NaLa2SbO6 (P21/c) by r2SCAN+U => shear modulus G 55 GPa, elastic modulus 140 GPa
Y2CuPO2 (P63/mmc) by r²SCAN => shear modulus G 69 GPa, elastic modulus 176 GPa
Ti3Co2Au3 (P4/mmm) by r²SCAN => shear modulus G 46 GPa, elastic modulus 125 GPa
tetragonal BaNi2As2 (I4/mmm) by r²SCAN => shear modulus G 28.7 GPa, elastic modulus 75.7 GPa